Simulation summary

monoclinic Ca3 Cu4 Ga2 in C2/m by r2SCAN → R(450 nm) 60 %, R(550 nm) 60 %, R(633 nm) 63 %, R(650 nm) 64 %
Rb3NaCr2Br9 in P-3m1 by r2SCAN+U+rVV10 → me* in the ab plane 0.49 m_e, electron effective mass me* along the c direction 0.71 m_e
orthorhombic Ca1 Ga3 La1 in Cmcm by r2SCAN → La 5d orbital occupancy per atom 2.0, La 5d-band center vs. EF (occupied states) -1.77 eV, La 4f orbital occupancy per atom 0.1, La 4f-band center vs. EF (occupied states) -1.35 eV, Ga 4s orbital occupancy per atom 1.1, Ga 4s-band center vs. EF (occupied states) -6.29 eV
Heusler Cu₂TiIn by r2SCAN → imaginary part of the interband dielectric function at 3 eV 12, imaginary part of the interband dielectric function at 5 eV 11